First-principles data

Within r²SCAN+rVV10, BeBiCl5 (P-1) is found to have a volume of 24.8 Å³ per atom.

Within DFT-r2SCAN, Na4HgIn2Ga (P-4m2) is found to have a formation energy of -0.21 eV per atom.

Within DFT-PBE, OsLi4N4 (P42/nmc) is found to have a volume of 12.5 Å³ per atom.

Within r²SCAN+U, with Eu³⁺ and U = 5 eV, NbAlEuKO6 (P1) (U: 5, valence: 3) is found to have a band gap with the 4f electrons by r2SCAN+U of 0.74 eV.

NaPo (P63/mmc) was studied in DFT-HSE06, where its calculated band gap equals 0.09 eV.

Al6Ag11Ca2 (R-3m) was studied in DFT-r2SCAN, where its magnetic moment equals 0.00 μB per atom.

Within DFT-r2SCAN, MoNbSr2O6 (P4/mcc) is found to have a magnetic moment of 0.00 μB per atom.

Within DFT-HSE06, K6PBr3 (R-3) is found to have a calculated band gap of 0.86 eV.